Relaxed structures from a DFT study of these cases:
- bis(ethylbenzene)molybdenum adsorbed on bare amorphous Al2O3
- the reaction Mo(PhEt)2 → Mo(PhEt)* + PhEt (Mo(PhEt)2 = bis(ethylbenzene)molybdenum) on bare amorphous Al2O3

They can include metastable forms and reference structures, such as a clean host or a free molecule. Learned potentials proposed many of the starting structures, and made any amorphous part.

A slab (Al36C16H26MoO57), relaxed in r2SCAN+rVV10 with the first 52 atoms held:
136
Lattice="10.3634 0 0 -0.0736 10.699 0 0 0 32.5" pbc="T T F"
H 0.559 4.656 6
H 9.607 0.713 6.198
H 5.632 10.403 6.731
O 0.467 5.129 6.828
O 9.748 10.666 6.761
H 9.216 6.821 7.071
O 5.081 10.394 7.52
H 5.85 3.325 7.611
H 1.074 0.032 7.696
O 8.667 6.339 7.703
O 9.895 2.857 7.856
O 7.309 9.059 7.923
O 7.394 1.112 8.008
O 5.21 2.731 8.013
O 2.407 3.369 8.13
Al 9.449 4.684 8.081
Al 1.776 5.05 8.104
O 2.843 6.349 8.106
Al 8.641 10.293 8.097
O 1.708 0.529 8.281
Al 1.059 2.227 8.485
Al 5.694 1.061 8.626
O 7.882 4.029 8.639
O 9.609 8.793 8.656
Al 8.473 2.212 8.85
Al 5.698 9.097 8.78
Al 8.071 7.672 8.858
O 3.776 9.044 9.201
Al 3.864 3.176 9.336
O 0.419 4.942 9.326
O 9.387 0.712 9.424
Al 3.141 7.388 9.432
O 4.031 1.361 9.509
O 6.329 7.542 9.528
Al 2.936 10.63 9.5
O 5.972 10.427 9.972
Al 6.879 4.149 10.114
O 0.801 2.328 10.245
O 5.134 4.168 10.174
Al 10.305 8.272 10.16
O 1.593 7.613 10.329
O 9.011 7.104 10.36
O 7.605 2.534 10.503
O 2.728 4.054 10.619
Al 0.226 0.58 10.739
O 4.096 6.629 10.674
Al 0.954 4.024 10.782
O 1.936 10.629 10.955
O 7.274 5.504 11.122
Al 5.875 6.843 11.183
O 9.971 9.604 11.252
Al 4.009 4.947 11.604
Al 5.852 10.125 11.683
Al 8.922 6.04 11.783
O 10.158 4.66 11.917
Al 8.086 1.85 12.011
Al 1.824 7.173 12.059
O 9.766 1.38 12.178
O 6.255 8.408 12.171
O 7.242 0.373 12.45
O 0.071 7.299 12.492
O 2.456 5.623 12.623
O 5.215 5.939 12.632
O 4.366 10.544 12.581
O 4.518 3.456 12.707
Al 2.458 10.375 12.719
Al 10.089 8.983 12.923
O 2.494 8.514 12.969
O 2.217 1.471 13.327
O 7.538 2.769 13.474
O 8.562 5.633 13.549
O 0.732 10.267 13.57
Al 0.406 1.32 13.678
Al 10.088 4.711 13.711
Al 3.428 2.603 13.844
Al 6.885 8.383 13.848
O 8.535 9.034 13.757
Al 5.862 3.246 13.871
Al 7.866 10.646 14.068
O 10.324 3.023 14.164
Al 5.152 6.08 14.348
Al 4.844 0.038 14.36
Al 2.445 5.389 14.4
O 4.947 1.798 14.54
O 6.339 9.94 14.628
O 0.762 5.602 14.774
O 6.513 7.064 14.84
Al 2.663 8.359 14.803
O 9.043 0.992 14.87
Al 8.73 2.723 14.899
O 2.951 3.857 14.883
O 6.037 4.652 14.893
O 3.565 6.712 14.888
O 3.465 9.871 15.016
Al 7.726 5.629 15.186
O 1.184 8.082 15.62
O 8.438 4.094 15.844
Al 0.184 6.752 16.032
O 8.823 6.675 16.138
H 1.313 3.802 16.784
H 6.524 5.341 17.072
H 1.935 6.215 17.306
H 4.644 7.016 17.285
H 7.024 7.939 17.297
H 4.693 8.783 17.339
C 0.893 4.3 17.65
C 1.083 5.737 17.805
Mo 9.293 5.238 17.918
C 4.945 7.874 17.891
H 7.144 3.181 18.119
C 6.972 5.342 18.065
C 6.443 7.816 18.213
H 1.256 8.293 18.243
H 9.179 8.659 18.347
H 0.068 2.512 18.56
C 0.24 3.576 18.677
C 7.132 4.085 18.717
H 4.348 7.848 18.805
C 6.798 6.512 18.87
H 6.703 8.643 18.88
C 0.492 6.429 18.951
C 0.699 7.916 19.108
C 9.779 8.726 19.257
H 10.004 9.778 19.446
C 10.083 4.254 19.797
C 10.177 5.662 19.924
H 1.343 8.084 19.98
C 6.995 3.994 20.108
H 9.165 8.356 20.08
C 6.744 6.383 20.248
H 9.482 3.711 20.511
H 7.039 3.02 20.582
H 9.686 6.152 20.756
H 6.591 7.275 20.849
C 6.815 5.131 20.872
H 6.713 5.055 21.948
